DFT results

Si substituting for Sc at the Σ11 (113)[1-10] symmetric tilt grain boundary in L12 Al3Sc, substituting for Sc 1.4 Å from the boundary plane, one solute atom per 1.11 nm²; DFT (r2SCAN) (remark: not checked against measurements); segregation energy from a substitutional site in bulk Al3Sc (negative if bound): -1.36 eV
S replacing Sc at the coincidence interface between Al<sub>3</sub>Sc(111) and Ru(0001), 1 solute per 0.87 nm², 3:13 surface unit cell match, twist angle 16.1°, Ru strain 2.7% and 2.7%; DFT (r2SCAN) (remark: not checked against measurements; an idealized interface, with no sites tried inside the Ru); segregation energy from a substitutional site in bulk Al3Sc (negative if bound) (most stable site): -1.33 eV